Simulation summary

- MeSH adsorbed on amorphous SiO2 with 2.1 OSiMe3 and 2.1 OH per nm², coverage 0.69 per nm², intact: r²SCAN+rVV10 (remark: distant slab atoms move, so it may depend on the cell's size; one small patch, and a learned potential made the glass; the surface is metastable, as it has a lower form) distortion energy of the surface on adsorption 0.19 eV, adsorbate strain energy (distortion/interaction analysis) 0.00 eV, adsorbate-surface interaction energy E_int at the adsorbed geometry -0.71 eV, E_ads,nl (nonlocal dispersion part of the adsorption energy) -0.22 eV, change in zero-point energy upon adsorption 0.05 eV, largest harmonic wavenumber of the adsorbed species 3148 cm⁻¹
- HCOOH on beta-Si3N4 (0001) having 6.0 NH2/nm² plus 6.0 NH/nm², coverage 0.67 per nm², intact: r²SCAN+rVV10 distortion energy of the surface on adsorption 0.20 eV, adsorbate strain energy (distortion/interaction analysis) 0.23 eV, adsorbate-surface interaction energy E_int at the adsorbed geometry -1.19 eV, E_ads,nl (nonlocal dispersion part of the adsorption energy) -0.14 eV, change in zero-point energy upon adsorption -0.01 eV, largest harmonic wavenumber of the adsorbed species 2964 cm⁻¹
- Ta(NtBu)(NMe2)3 adsorbed on bare Cu(111), coverage 0.67 per nm², intact: r²SCAN+rVV10 distortion energy of the surface on adsorption 0.27 eV, adsorbate strain energy (distortion/interaction analysis) 2.30 eV, adsorbate-surface interaction energy E_int at the adsorbed geometry -4.56 eV, E_ads,nl (nonlocal dispersion part of the adsorption energy) -1.26 eV
- atomic N adsorbed on chlorinated rutile TiO2(110), with 2.6 terminal Cl and 2.6 bridging Cl per nm², coverage 0.87 per nm²: r²SCAN+rVV10 (remark: at best metastable, as a reacted form is lower in r2SCAN+rVV10; a bond of the surface opens) distortion energy of the surface on adsorption 4.75 eV, adsorbate-surface interaction energy E_int at the adsorbed geometry -6.14 eV, E_ads,nl (nonlocal dispersion part of the adsorption energy) -0.11 eV, change in zero-point energy upon adsorption 0.13 eV, largest harmonic wavenumber of the adsorbed species 1575 cm⁻¹